Simulation summary

hybrid DFT (HSE06) predicts that PbCdZnSe3 (P3m1) has an atomic volume of 30.0 Å³/atom.

DFT (r2SCAN) predicts that Ca7In3O2 (Cmmm) has a first-shell O bond distance (max.) of 2.470 angstrom.

LDA (VWN) predicts that MnFe2Ni5 (Cmmm) has a DOS near EF (about ±0.2 eV) of 1.067 states/eV per atom, a spin polarization ratio near the Fermi energy of -6.78 % and a highest spin moment of any atom of 2.572 Bohr magnetons.

MACE-MPA-0 (machine-learned potential) gives Ba₂PtPdSi₄ (Amm2) an atomic volume of 22.6 Å³/atom.